Calculated properties

Within SCAN, cubic CdTaO3 (space group Pm-3m) is found to have a theoretical band gap of 0.0 eV.

Within PBEsol, rhombohedral AgMn4O8 (space group R-3m) is found to have a lattice constant a of 5.660 Å, a lattice constant c of 17.03 Å, a density of 4.803 g/cm³, a mean distance to the nearest neighbour of 1.947 Å, a shortest distance from Ag to its first shell of neighbours of 2.454 Å and a longest distance from Ag to its first shell of neighbours of 2.454 Å.